First-principles data

Crystal; System; Functional; Density of states within about 0.2 eV of the Fermi level [states/eV per atom]; Energy relative to the unstrained cell [meV/atom]; Shear stress [GPa]
orthorhombic CuSrO2; +3.6% shear strain between [010] and [001]; HSE12s; 0.131; 4.756; 2.994